Simulation summary

According to rev-vdW-DF2, GeH4 on clean Cu(111) (not dissociated, surface concentration 1.14E14 cm-2) (remark: at best metastable, as a reacted form is lower in r2SCAN+rVV10) has a d_min(H_ads-Cu_surf) of 1.84 Å.